Formula & Symmetry & Case & Method & Largest spin moment on one atom [μB] \\
\hline
ZnCuMo2O8 & P-1 & at 8 GPa & DFT (PBEsol) & 0.394 \\